Crystal & Case & Functional & Remark & Result \\
\hline
Ti(OiPr)4 adsorbed on bare Pt(111) & molecularly adsorbed at 0.60 per nm² & r²SCAN+rVV10 & the program warned about an electronic state & Q$_{Bader}$(adsorbate), net 0.23 e; adsorption-induced work function change -1.07 eV \\
CH3CH2CH2CH adsorbed on Mo/Si-terminated tetragonal MoSi2(110) & - & rev-vdW-DF2 & - & adsorbate net charge from Bader charge analysis -1.29 e; ΔΦ (after minus before adsorption) at one adsorbate per 1.25 nm² -0.46 eV; highest unscaled harmonic adsorbate frequency ω$_{max}$ 3017 1/cm \\
Al(CH3)2Cl adsorbed on Al/Ni-terminated NiAl(110) precovered with 3.0 Me-amd per nm² & 1.64 nm² cell, Me-amd: N,N'-dimethylacetamidinate & rev-vdW-DF2 & - & adsorbate net charge from Bader charge analysis 0.00 e; work function change upon adsorption, ΔΦ 0.10 eV; highest unscaled harmonic adsorbate frequency ω$_{max}$ 3032 1/cm \\
CO(ads) on F-precovered Mo(110) with an F areal density of 10.7 × 10^14 cm⁻² & simulation cell of 1.12 nm² in the surface plane & rev-vdW-DF2 & the layer rearranges into a higher form than its reference, and a lower one may exist; the layer has a lower arrangement that the search missed & adsorbate net charge from Bader charge analysis -0.33 e; work function change upon adsorption, ΔΦ 0.28 eV; highest unscaled harmonic adsorbate frequency ω$_{max}$ 1946 1/cm \\
C$_{2}$H$_{5}$(ads) on F-precovered Ru(0001) with an F areal density of 11.8 × 10^14 cm⁻² & simulation cell of 1.02 nm² in the surface plane & rev-vdW-DF2 & the layer rearranges into a higher form than its reference, and a lower one may exist & adsorbate net charge from Bader charge analysis 0.04 e; work function change upon adsorption, ΔΦ -0.56 eV; highest unscaled harmonic adsorbate frequency ω$_{max}$ 3059 1/cm \\
WCl5 adsorbed on Si-terminated tetragonal WSi2(112) precovered with 4.8 CH3 per nm² & 1.24 nm² cell & rev-vdW-DF2 & an adsorbed state may be short-lived & adsorbate net charge from Bader charge analysis -0.37 e; work function change upon adsorption, ΔΦ 1.19 eV; highest unscaled harmonic adsorbate frequency ω$_{max}$ 388 1/cm \\
CC(O)CHC(CF$_{2}$)O adsorbed on Al/Cu-terminated η2-CuAl (001) (b < c < a axis convention) & - & rev-vdW-DF2 & - & adsorbate net charge from Bader charge analysis -3.52 e; ΔΦ (after minus before adsorption) at one adsorbate per 1.23 nm² 0.71 eV; highest unscaled harmonic adsorbate frequency ω$_{max}$ 3098 1/cm \\
NH$_{2}$* on clean W$_{2}$N(001) (tetragonal, β-Mo$_{2}$N prototype) & molecularly adsorbed at 0.68 per nm² & r²SCAN+rVV10 & the surface is metastable, as it has a lower form & Q$_{Bader}$(adsorbate), net -0.53 e; adsorption-induced work function change -0.17 eV; size of the Hirshfeld-partitioned spin moment on the adsorbed species 0.00 μ_B \\
AlH(CH3)2 adsorbed on Al-terminated γ-TiAl(110) precovered with 17.5 Al per nm² & simulation cell of 1.37 nm² in the surface plane & rev-vdW-DF2 & an adsorbed state may be short-lived & adsorbate net charge from Bader charge analysis -0.25 e; work function change upon adsorption, ΔΦ 0.06 eV; highest unscaled harmonic adsorbate frequency ω$_{max}$ 2997 1/cm \\
CH$_{3}$ on Si-terminated C54 TiSi$_{2}$(111) with 10.3 preadsorbed Cl atoms per nm² & simulation cell of 1.36 nm² in the surface plane & rev-vdW-DF2 & the surface itself rearranges; the layer rearranges into a lower form than its reference; an adsorbed state may be short-lived; the layer has a lower arrangement that the search missed; may include a further rebuilding of the surface & adsorbate net charge from Bader charge analysis -0.58 e; work function change upon adsorption, ΔΦ -0.17 eV; highest unscaled harmonic adsorbate frequency ω$_{max}$ 3064 1/cm \\
CHCCHCHC adsorbed on Al-terminated Ni2Al3(10-11) & - & rev-vdW-DF2 & - & adsorbate net charge from Bader charge analysis -4.60 e; ΔΦ (after minus before adsorption) at one adsorbate per 1.21 nm² 0.03 eV; highest unscaled harmonic adsorbate frequency ω$_{max}$ 3008 1/cm \\
Ti(CH$_{3}$)Cl(ads) on Al$_{3}$Ti(110) (Al-term., 5.7 Al(CH$_{3}$)/nm² preadsorbed) & simulation cell of 1.4 nm² in the surface plane & rev-vdW-DF2 & the layer has a lower arrangement that the search missed; the search may have missed a lower arrangement of the layer & adsorbate net charge from Bader charge analysis -0.33 e; work function change upon adsorption, ΔΦ -0.06 eV; highest unscaled harmonic adsorbate frequency ω$_{max}$ 3029 1/cm \\
HCO on CH$_{2}$CHCH$_{2}$/Rh(211) at a precoverage of 2.8 CH$_{2}$CHCH$_{2}$/nm² & simulation cell of 1.07 nm² in the surface plane & rev-vdW-DF2 & an adsorbed state may be short-lived & adsorbate net charge from Bader charge analysis -0.44 e; work function change upon adsorption, ΔΦ 0.06 eV; highest unscaled harmonic adsorbate frequency ω$_{max}$ 2879 1/cm \\
atomic N adsorbed on hydroxylated α-Al2O3(1-102), with 4.1 terminal OH and 4.1 bridging OH per nm² & adsorbate density 0.82 nm^-2 & r²SCAN+rVV10 & at best metastable, as a reacted form is lower in r2SCAN+rVV10; a bond of the surface opens & Q$_{Bader}$(adsorbate), net -0.55 e; E$_{vac}$(after adsorption) − E$_{vac}$(before adsorption) -0.06 eV; size of the Hirshfeld-partitioned spin moment on the adsorbed species 0.74 μ_B \\
AlMe2(OiPr) adsorbed on bare GaAs(110) & coverage 0.74 per nm², intact & r²SCAN+rVV10 & - & Q$_{Bader}$(adsorbate), net 0.02 e; E$_{vac}$(after adsorption) − E$_{vac}$(before adsorption) -0.42 eV \\
MoCl$_{5}$(ads) on Mo$_{3}$Si(110) (Si-term., 3.0 N(CH$_{3}$)$_{2}$/nm² preadsorbed) & simulation cell of 1.35 nm² in the surface plane & rev-vdW-DF2 & the layer rearranges into a higher form than its reference, and a lower one may exist & adsorbate net charge from Bader charge analysis -1.64 e; work function change upon adsorption, ΔΦ 1.30 eV; highest unscaled harmonic adsorbate frequency ω$_{max}$ 322 1/cm \\
B-precovered Ir(211) slab (2.2 B atoms/nm²) with adsorbed Ir(acac)3 & 1.82 nm² cell, acac: acetylacetonate & rev-vdW-DF2 & - & adsorbate net charge from Bader charge analysis 0.10 e; work function change upon adsorption, ΔΦ -1.72 eV; highest unscaled harmonic adsorbate frequency ω$_{max}$ 3111 1/cm \\
SiMe3Cl adsorbed on fluorinated wurtzite ZnO(0001), with 5.6 bridging F per nm² & coverage 0.92 per nm², intact & r²SCAN+rVV10 & the slab has an unscreened polarization field; at best metastable, as a reacted form is lower in r2SCAN+rVV10; a bond of the surface opens & Q$_{Bader}$(adsorbate), net 0.08 e; E$_{vac}$(after adsorption) − E$_{vac}$(before adsorption) -1.15 eV \\
AsH$_{3}$ adsorbed at the bare (110) facet of InP & molecularly adsorbed at 0.68 per nm² & r²SCAN+rVV10 & - & Q$_{Bader}$(adsorbate), net 0.11 e; E$_{vac}$(after adsorption) − E$_{vac}$(before adsorption) -0.44 eV \\
HCl adsorbed on Si-terminated TaSi2(10-12) precovered with 5.2 Cl per nm² & 1.53 nm² cell & rev-vdW-DF2 & - & adsorbate net charge from Bader charge analysis -0.02 e; work function change upon adsorption, ΔΦ 0.06 eV; highest unscaled harmonic adsorbate frequency ω$_{max}$ 2528 1/cm \\
SiH$_{3}$(ads) on NbSi$_{2}$(10$\bar{1}$2) (Si-term., 7.8 CH$_{3}$/nm² preadsorbed) & simulation cell of 1.53 nm² in the surface plane & rev-vdW-DF2 & the surface itself rearranges; the layer rearranges into a higher form than its reference, and a lower one may exist; may include a further rebuilding of the surface & adsorbate net charge from Bader charge analysis -0.45 e; work function change upon adsorption, ΔΦ 0.06 eV; highest unscaled harmonic adsorbate frequency ω$_{max}$ 2051 1/cm \\
Ti(OiPr)4 adsorbed on bare β-Si3N4(0001) & coverage 0.67 per nm², intact & r²SCAN+rVV10 & the surface is metastable, as it has a lower form & Q$_{Bader}$(adsorbate), net -0.28 e; E$_{vac}$(after adsorption) − E$_{vac}$(before adsorption) -1.58 eV \\
CHN(CH)CH$_{2}$CHN adsorbed on the Co/Si-terminated CoSi$_{2}$(110) surface & - & rev-vdW-DF2 & - & adsorbate net charge from Bader charge analysis -3.04 e; ΔΦ (after minus before adsorption) at one adsorbate per 1.21 nm² -0.96 eV; highest unscaled harmonic adsorbate frequency ω$_{max}$ 3005 1/cm \\
iPrOH adsorbed on bare bixbyite In2O3(111) & coverage 0.56 per nm², intact & r²SCAN+rVV10 & - & Q$_{Bader}$(adsorbate), net 0.02 e; E$_{vac}$(after adsorption) − E$_{vac}$(before adsorption) -0.46 eV \\